| formula | case | method | remark | result |
|---|---|---|---|---|
| Y–O bond cleavage in Y(OH)₂(H₂O)-OY(OH)₂(H₂O) (a cluster model of Y₂O₃) by HF in aqueous solution | with 3 extra explicit water molecules and 1 M etchant, route where the new group first attaches to the metal | LC-ωPBE-D3(BJ)/SMD//B3LYP-D4 | this method missed its lab check; includes the metal's uptake of water; the metal may hold too few waters; forms with a further bridge, which can be much lower, were left out | free energy of the pre-reaction complex with respect to the isolated reactants at 25 °C -95.0 kJ mol⁻¹; free energy of the Y–F bond-forming transition state TS1 relative to the isolated reactants at 25 °C -77.2 kJ mol⁻¹; Gibbs free energy of the intermediate (bond intact, new non-water ligand on the metal) relative to the separated reactants at 25 °C -113.3 kJ mol⁻¹; ΔG_TS2 relative to the free reactants (Y-O breaking, T = 25 °C) -80.5 kJ mol⁻¹; ΔG of the product complex vs. separated reactants (25 °C) -90.3 kJ mol⁻¹ |
| the aqueous cleavage of the Si-O bond of SiF3-OB(OH)3⁻ (a cluster model of borosilicate glass) by OH⁻ | 3 further explicit waters, etchant at 1 mol/L, associative path | ωB97M-V/SMD//B3LYP-D4 | this method missed its lab check; continuum solvation is poor at so high a charge | free energy of the pre-reaction complex with respect to the isolated reactants at 25 °C 34.6 kJ mol⁻¹; ΔG‡(TS1) vs. separated reactants (Si–O formation + H transfer, 25 °C) 46.3 kJ mol⁻¹; G(first intermediate, adduct) − G(separated reactants) at 25 °C -43.8 kJ mol⁻¹; ΔG(separated reactants → transition state 2) for forming the Si–O bond at 25 °C 0.8 kJ mol⁻¹; G(INT2, adduct) − G(separated reactants) at 25 °C -6.0 kJ mol⁻¹; free energy of the third transition state (2 hydrogen transfers) relative to the isolated reactants at 25 °C 17.8 kJ mol⁻¹ |
| water attack on cluster-modeled SiO₂ (Si(OSiH₃)₂(OCH₃)-OSiH₃) with Si-O bond rupture in aqueous solution | associative pathway in pure water, 3 extra explicit H2O | r2SCAN-D4/SMD//B3LYP-D4 | this method missed its lab check | free energy of the pre-reaction complex with respect to the isolated reactants at 25 °C 16.9 kJ mol⁻¹; free energy of the Si–O bond-forming transition state TS1 relative to the isolated reactants at 25 °C 58.5 kJ mol⁻¹; G(first intermediate, adduct) − G(separated reactants) at 25 °C 53.8 kJ mol⁻¹; G(INT2, adduct) − G(separated reactants) at 25 °C 72.7 kJ mol⁻¹; G_rel of the 3rd intermediate (adduct, T = 25 °C, zero at isolated reactants) 70.0 kJ mol⁻¹; G_rel of the 4th intermediate (adduct, 25 °C, separated reactants as reference) 69.4 kJ mol⁻¹ |
| aqueous reaction Si(NHSiH₃)₂F-NHSiH₃ + HF₂⁻ (Si–N scission, SiN_x cluster model) | 3 extra explicit H2O, [etchant] = 1 M, associative pathway | ωB97M-V/C-PCM//B3LYP-D4 | this method missed its lab check | free energy of the pre-reaction complex with respect to the isolated reactants at 25 °C 26.1 kJ mol⁻¹; free energy of the Si–F bond-forming transition state TS1 relative to the isolated reactants at 25 °C 44.3 kJ mol⁻¹; G(first intermediate, adduct) − G(separated reactants) at 25 °C 23.2 kJ mol⁻¹; Gibbs energy ΔG at 25 °C of transition state 2 (2 hydrogen transfers) referenced to infinitely separated reactants 40.2 kJ mol⁻¹; G(INT2, adduct) − G(separated reactants) at 25 °C 15.7 kJ mol⁻¹; ΔG(TS3, Si–N cleavage) vs. separated reactants at 25 °C 22.9 kJ mol⁻¹ |
| aqueous cleavage of the Ge-Si bond of Ge(OSiH3)3-SiH3 (a cluster model of SiGe under its native oxide) by HF | reactants plus 3 explicit H2O, etchant conc. 1 M, direct non-adduct route | PBE0-D3(BJ)/SMD//B3LYP-D4 | this method missed its lab check | free energy of the pre-reaction complex with respect to the isolated reactants at 25 °C 27.0 kJ mol⁻¹; ΔG(25 °C) for separated reactants → TS (Ge–Si cleavage with Ge–F formation and 4 H transfers) 192.0 kJ mol⁻¹; ΔG of the product complex vs. separated reactants (25 °C) 23.7 kJ mol⁻¹ |
| Ga-As hydrolysis step in acidic wet etching of GaAs (modeled by the Ga(OH)₂(H₂O)-AsH₂ cluster) with aqueous H₃O⁺ | no further explicit waters, etchant at 1 mol/L, hydrolysis | r2SCAN-D4/SMD//B3LYP-D4 | this method missed its lab check; includes the metal's uptake of water; the metal may hold too few waters; with so few waters the separated reactants lie too high, so the etchant seems too reactive | free energy of the pre-reaction complex with respect to the isolated reactants at 25 °C -64.2 kJ mol⁻¹; Gibbs free energy change from the isolated reactants to the first transition state, which involves hydrogen transfer, at 25 °C 2.1 kJ mol⁻¹; Gibbs energy of the reaction intermediate referenced to the infinitely separated reactants (bond still intact, nothing newly coordinated to the metal except water, 25 °C) -40.9 kJ mol⁻¹; ΔG_TS2 relative to the free reactants (Ga-As breaking, T = 25 °C) -29.7 kJ mol⁻¹; ΔG of the product complex vs. separated reactants (25 °C) -33.1 kJ mol⁻¹ |
| Si-H bond oxidation by H₂O₂ in water (SiGe cluster model Si(GeH₃)F₂-H) | 3 additional explicit water molecules, 1 M etchant, stepwise oxidation | r2SCAN-D4/SMD//B3LYP-D4 | this method missed its lab check | free energy of the pre-reaction complex with respect to the isolated reactants at 25 °C 24.8 kJ mol⁻¹; ΔG‡(TS1) vs. separated reactants (Si–O formation + H transfer, 25 °C) 24.6 kJ mol⁻¹; free energy of the adduct intermediate relative to the isolated reactants at 25 °C 21.0 kJ mol⁻¹; Gibbs free energy change from the separate reactants to transition state 2 (O–H bond formation, Si–H and O–O bond rupture, H transfer) at 25 °C 31.8 kJ mol⁻¹; ΔG of the product complex vs. separated reactants (25 °C) -441.8 kJ mol⁻¹ |
| water-mediated B–F bond cleavage in aqueous [B(OH)₂F–F]⁻ | 3 further explicit waters, in pure water, dissociative path | LC-ωPBE-D3(BJ)/SMD//B3LYP-D4 | this method missed its lab check | free energy of the pre-reaction complex with respect to the isolated reactants at 25 °C 17.7 kJ mol⁻¹; Gibbs energy of the first transition state relative to the separated reactants (B-F breaks, 25 °C) 63.8 kJ/mol; Gibbs free energy of the intermediate (bond cleaved, nothing in its place) relative to the separated reactants at 25 °C 29.3 kJ mol⁻¹; ΔG(separated reactants → transition state 2) for forming the B–O bond at 25 °C 63.9 kJ mol⁻¹; ΔG of the product complex vs. separated reactants (25 °C) 34.3 kJ mol⁻¹ |